- bare (101̄0) face of GaN, surface Ga atom (bonded to 3 N, and to Br of the adsorbate; 0.2 Å below the adsorbate-free surface's top heavy atom) beside intact adsorbed HBr, 1.01 nm⁻² coverage: PBEsol ΔSCF on r2SCAN+rVV10 geometries (remark: its lab check passed, but had no case like this; its calibration, in a metal, may not carry over; at best metastable, as a reacted form is lower) Ga 2p3/2 BE (vs. E_vac of the adsorbate-free surface, one-point calibration to experiment) 1122.03 eV
- clean β-Ga₂O₃(010) surface, surface Ga atom (bonded to 3 O, and to N of the adsorbate; 0.2 Å below the adsorbate-free surface's top heavy atom; one of 3 alike) beside intact adsorbed HfCp(NMe2)3, 0.73 nm⁻² coverage: r2SCAN ΔSCF on r2SCAN+rVV10 geometries (remark: its lab check passed, but had no case like this; the surface is metastable, as it has a lower form; partly dissociated, with a bond stretched by over 18%; its calibration, in a metal, may not carry over; a bond of the surface opens) Ga 2p3/2 BE (vs. E_vac of the adsorbate-free surface, one-point calibration to experiment) 1122.99 eV